DFT results

Calculations on PtInGa in P-62m with r²SCAN yield an ω<sub>p</sub> of 5.70 eV, a root mean square (RMS) electron velocity on the Fermi surface of 7.63 ×10⁵ m/s, an electrical resistivity times electron MFP of 12.8 ×10⁻¹⁶ Ω m², a lowest plasma frequency ω<sub>p</sub> of 5.56 eV, a largest principal value of ω<sub>p</sub> of 5.76 eV and a product of resistivity and electron mean free path along the most favourable axis of 12.3 ×10⁻¹⁶ Ω m².
Calculations on hexagonal Ca<sub>3</sub>IrGa<sub>3</sub>Ge<sub>2</sub> in P-62m with r²SCAN yield an ω<sub>p</sub> of 3.75 eV, a root mean square (RMS) electron velocity on the Fermi surface of 3.99 ×10⁵ m/s, an electrical resistivity times electron MFP of 16.9 ×10⁻¹⁶ Ω m², a lowest plasma frequency ω<sub>p</sub> of 3.06 eV, a largest principal value of ω<sub>p</sub> of 4.05 eV and a product of resistivity and electron mean free path along the most favourable axis of 15.6 ×10⁻¹⁶ Ω m².
Calculations on CaGdNi2Al4 in Amm2 with r²SCAN yield an ω<sub>p</sub> of 3.94 eV, a root mean square (RMS) electron velocity on the Fermi surface of 4.75 ×10⁵ m/s, an electrical resistivity times electron MFP of 16.4 ×10⁻¹⁶ Ω m², a lowest plasma frequency ω<sub>p</sub> of 3.54 eV, a largest principal value of ω<sub>p</sub> of 4.57 eV and a product of resistivity and electron mean free path along the most favourable axis of 12.8 ×10⁻¹⁶ Ω m².
With r²SCAN, we obtain for HfTa3N6 in P21/m an ω<sub>p</sub> of 1.90 eV, a root mean square (RMS) electron velocity on the Fermi surface of 2.70 ×10⁵ m/s, an electrical resistivity times electron MFP of 43.8 ×10⁻¹⁶ Ω m², a lowest plasma frequency ω<sub>p</sub> of 1.29 eV, a largest principal value of ω<sub>p</sub> of 2.56 eV and a product of resistivity and electron mean free path along the most favourable axis of 24.4 ×10⁻¹⁶ Ω m².
Calculations on LiCa2Al in Fm-3m with r²SCAN yield an ω<sub>p</sub> of 2.78 eV, a root mean square (RMS) electron velocity on the Fermi surface of 3.38 ×10⁵ m/s and an electrical resistivity times electron MFP of 24.3 ×10⁻¹⁶ Ω m².
With r²SCAN, we obtain for beta-LiAg in Pm-3m an ω<sub>p</sub> of 7.75 eV, a root mean square (RMS) electron velocity on the Fermi surface of 11.4 ×10⁵ m/s and an electrical resistivity times electron MFP of 9.70 ×10⁻¹⁶ Ω m².
Calculations on Sc4SnC2Te in P-6m2 with r²SCAN yield an ω<sub>p</sub> of 3.78 eV, a root mean square (RMS) electron velocity on the Fermi surface of 4.60 ×10⁵ m/s, an electrical resistivity times electron MFP of 20.8 ×10⁻¹⁶ Ω m², a lowest plasma frequency ω<sub>p</sub> of 0.62 eV, a largest principal value of ω<sub>p</sub> of 4.61 eV and a product of resistivity and electron mean free path along the most favourable axis of 14.3 ×10⁻¹⁶ Ω m².
Calculations on tetragonal Au<sub>2</sub>ZnAl in P4mm with r²SCAN yield an ω<sub>p</sub> of 7.00 eV, a root mean square (RMS) electron velocity on the Fermi surface of 11.4 ×10⁵ m/s, an electrical resistivity times electron MFP of 11.9 ×10⁻¹⁶ Ω m², a lowest plasma frequency ω<sub>p</sub> of 6.69 eV, a largest principal value of ω<sub>p</sub> of 7.14 eV and a product of resistivity and electron mean free path along the most favourable axis of 11.6 ×10⁻¹⁶ Ω m².